DFT results

When Rh(CH2CHCH) on Rh(111) is calculated with rev-vdW-DF2, the shortest bond between an Rh atom of the adsorbate and an Rh atom of the surface is 2.49 Å, the shortest C–Rh bond length between adsorbate and surface is 2.05 Å, the d(Rh–C) in the adsorbate is 1.97 Å, the r_max(C–H), adsorbate-internal bonds is 1.11 Å and the longest carbon-carbon bond length in the adsorbate is 1.46 Å.